Calculated properties

compound, space group, system, method, remark, result
KNa2SbS4, I-42m, -, DFT (r2SCAN), -, mean atomic volume 25.1 Å^3/atom
InGa3Se4, P3m1, "Cl substituting for Se (site 3 of 4), 1 in 16", PBE+D3, doubtful, net magnetic moment of the simulation cell (spin only) 0.000 Bohr magnetons; max. atomic spin moment ms 0.000 Bohr magnetons
cinnabar HgTe(10-10) slab, -, 6.9 Å slab, DFT-LDA, doubtful: it includes the strain energy of another functional's geometry, surface energy per unit area 0.38 J m-2
Al, -, "(110) thin film, about 7 Å thick, with iron in place of the outermost aluminum", PW91, -, vacuum work function 4.80 eV
β-TaNO, -, "P_{O}, on 1 of 8 sublattice sites", DFT (PBE), -, net magnetic moment of the simulation cell (spin only) 0.999 Bohr magnetons; max. atomic spin moment ms 0.252 Bohr magnetons
CoAl(010) slab, C2/m, 3.9 Å slab, DFT (PBE), -, surface energy per unit area 1.96 J m-2
HfZrWN3(010) slab, Imm2, 4.5 Å slab, DFT-LDA, -, vacuum work function 2.86 eV
Mg5ZnO6(100) slab, C2/m, 12.7 Å slab, DFT (PBEsol), -, electron affinity χ 1.88 eV
SbInSeTe2, R3m, "two-dimensional structure, 2L", PBE+D3(BJ), doubtful, electron affinity χ 4.23 eV
Al4PAs3, Amm2, "Sb substituting for As (site 2 of 2), 1 in 12", vdW-DF2, doubtful: it includes the strain energy of another functional's geometry, substitution energy 1.11 eV
Ta3Ge2Si4, C222, -, DFT (PBE), -, incompressibility 173 GPa
NbTi3O8, C2/m, -, MACE-MPA-0 (machine-learned potential), -, mean atomic volume 11.2 Å^3/atom
ZrScHg6, P-6m2, -, DFT (r2SCAN), -, unit-cell parameter a 6.380 Å; c 4.842 Å; density ρ 13.04 g/cm3; nearest-neighbor distance averaged over all atoms 3.023 Å; mean bond length at the Hg site for 12-fold coordination 3.119 Å
HfZr3NbN5, Imm2, -, revTPSS, doubtful: it includes the strain energy of another functional's geometry, enthalpy of formation -1.71 eV per atom
CsCuCl2Br, Cmcm, -, DFT (PBEsol), -, net magnetization 0.20 Bohr magnetons per atom
Sn3Ge5, P3m1, "neutral V_{Sn} (site 1 of 3), 32-atom supercell, Sn-rich conditions", optB86b-vdW, doubtful: it includes the strain energy of another functional's geometry, formation enthalpy 1.97 eV
Al2NP, P3m1, "(11-20) surface, 7.0 Å film", DFT (PBE), -, calculated smallest direct gap 1.532 eV
In3AuSn, Cm, "(010) surface, 5.2 Å film", DFT (PBEsol), -, vacuum work function 4.23 eV
AgSn2(111) slab, Fm-3m, 7.9 Å slab, PET-OMat-S (machine-learned potential), -, surface energy per unit area 0.34 J m-2
PbF2, -, "(001) thin film, about 8 Å thick, with cadmium in place of the outermost lead", hybrid DFT (HSE06), -, calculated energy gap 5.21 eV
TiNbAlC, P-3m1, "neutral H_{i}, 32-atom supercell, referenced to the pure elements", PET-MAD-S 1.6 (machine-learned potential), -, formation enthalpy 0.19 eV
Li2AuNiO4(100) slab, I-4m2, 4.3 Å slab, DFT (PBE), -, vacuum work function 5.34 eV
YTaO4, C2/m, "Hf_{Ta}, Hf doping level: 16.7%", DFT (PBE), -, net magnetic moment of the simulation cell (spin only) 1.003 Bohr magnetons; max. atomic spin moment ms 0.376 Bohr magnetons
matlockite-type LaOCl, -, -, HSE06@PBE, -, calculated energy gap 6.40 eV
BiSbTeSe2, -, sheet, PBE+D3(BJ), doubtful, electron affinity χ 5.26 eV
Ni2TlS2, I4/mmm, "Mn_{Ni}, on 1 of 10 sublattice sites", DFT (PBEsol), -, substitution energy -0.57 eV
Nb2AsP, Imm2, "(010) surface, 3.4 Å film", DFT (PBE), doubtful: it includes the strain energy of another functional's geometry, surface energy per unit area 1.85 J m-2
Rh2CdGe3, Fmm2, -, DFT-LDA, -, mean atomic volume 16.0 Å^3/atom
Sn2S3Te, P3m1, -, PBE+D3(BJ), -, N(E) within ~0.4 eV of EF 0.264 states/eV per atom
W2Mo, Fmmm, -, EAM (force field), -, mean atomic volume 15.8 Å^3/atom
Sr2Bi2O4BrCl, Amm2, -, DFT (r2SCAN), doubtful: it includes the strain energy of another functional's geometry, enthalpy of mixing ΔH_mix from the Cmcm end members SrBiO2Br and SrBiO2Cl 2.280 meV atom⁻¹
Ge3Si3N8, Cc, "Sb_{Ge} (site 1 of 3), on 1 of 6 sublattice sites", PET-OMat-S (machine-learned potential), -, substitution energy 3.13 eV